{"compound": "Sr3LaCu2Al2O10", "space_group": "P21", "system": "wavelength: 555, thickness: 200", "method": "r2SCAN, for the best-conducting or the mean polarisation", "photon energy at which transitions between bands give an ε2 of 1 for the best-conducting or the mean polarisation [eV]": 0.55}
{"compound": "WNbS₄", "space_group": "P6̄m2", "method": "r2SCAN, for the best-conducting or the mean polarisation", "photon energy at which transitions between bands give an ε2 of 1 for the best-conducting or the mean polarisation [eV]": 0.82, "energy of the lowest plasmon for the best-conducting or the mean polarisation [eV]": 0.70}
{"compound": "Ag6NiGe2O6", "space_group": "P-31m", "method": "r2SCAN, for the best-conducting or the mean polarisation", "photon energy at which transitions between bands give an ε2 of 1 for the best-conducting or the mean polarisation [eV]": 3.08, "energy of the lowest plasmon for the best-conducting or the mean polarisation [eV]": 2.41}
{"compound": "LaCa₄O₅", "space_group": "I4/m", "method": "r2SCAN, for the best-conducting or the mean polarisation", "photon energy at which transitions between bands give an ε2 of 1 for the best-conducting or the mean polarisation [eV]": 5.47, "energy of the lowest plasmon for the best-conducting or the mean polarisation [eV]": 1.85}
{"compound": "Ta3N2", "space_group": "P63/mmc", "method": "r2SCAN+rVV10, for the best-conducting or the mean polarisation", "photon energy at which transitions between bands give an ε2 of 1 for the best-conducting or the mean polarisation [eV]": 0.47}
{"compound": "Nd₃K₂Te₂Se₂S", "space_group": "R3m", "method": "r2SCAN+rVV10, for the best-conducting or the mean polarisation", "photon energy at which transitions between bands give an ε2 of 1 for the best-conducting or the mean polarisation [eV]": 1.66, "energy of the lowest plasmon for the best-conducting or the mean polarisation [eV]": 0.99}
{"compound": "InSb₂O₆", "space_group": "P4₂/mnm", "method": "r2SCAN+rVV10, for the best-conducting or the mean polarisation", "photon energy at which transitions between bands give an ε2 of 1 for the best-conducting or the mean polarisation [eV]": 0.37, "energy of the lowest plasmon for the best-conducting or the mean polarisation [eV]": 1.48}
{"compound": "Ta₂NaCN₂", "space_group": "P3̄m1", "method": "r2SCAN, for the best-conducting or the mean polarisation", "photon energy at which transitions between bands give an ε2 of 1 for the best-conducting or the mean polarisation [eV]": 0.75}
{"compound": "LaCa₃O₄", "space_group": "R3̄m", "method": "r2SCAN, for the best-conducting or the mean polarisation", "photon energy at which transitions between bands give an ε2 of 1 for the best-conducting or the mean polarisation [eV]": 1.22, "energy of the lowest plasmon for the best-conducting or the mean polarisation [eV]": 1.82}
{"compound": "WN2H", "space_group": "P3m1", "method": "r2SCAN, for the best-conducting or the mean polarisation", "photon energy at which transitions between bands give an ε2 of 1 for the best-conducting or the mean polarisation [eV]": 1.78, "energy of the lowest plasmon for the best-conducting or the mean polarisation [eV]": 1.17}
{"compound": "Ca3YO4", "space_group": "R-3m", "method": "r2SCAN, for the best-conducting or the mean polarisation", "photon energy at which transitions between bands give an ε2 of 1 for the best-conducting or the mean polarisation [eV]": 1.18, "energy of the lowest plasmon for the best-conducting or the mean polarisation [eV]": 2.21}
{"compound": "SnInS₂", "space_group": "P4/mmm", "method": "r2SCAN+rVV10, for the best-conducting or the mean polarisation", "photon energy at which transitions between bands give an ε2 of 1 for the best-conducting or the mean polarisation [eV]": 0.46}
{"compound": "Bi₂BaKO₆", "space_group": "Fm3̄m", "method": "r2SCAN, for the best-conducting or the mean polarisation", "photon energy at which transitions between bands give an ε2 of 1 for the best-conducting or the mean polarisation [eV]": 2.04, "energy of the lowest plasmon for the best-conducting or the mean polarisation [eV]": 1.68}
{"compound": "Cu₂LaCaO₄", "space_group": "I4/mmm", "method": "r2SCAN, for the best-conducting or the mean polarisation", "photon energy at which transitions between bands give an ε2 of 1 for the best-conducting or the mean polarisation [eV]": 2.12, "energy of the lowest plasmon for the best-conducting or the mean polarisation [eV]": 1.80}
{"compound": "Al₂TbC₂", "space_group": "P3̄m1", "method": "r2SCAN, for the best-conducting or the mean polarisation", "photon energy at which transitions between bands give an ε2 of 1 for the best-conducting or the mean polarisation [eV]": 1.22, "energy of the lowest plasmon for the best-conducting or the mean polarisation [eV]": 1.99}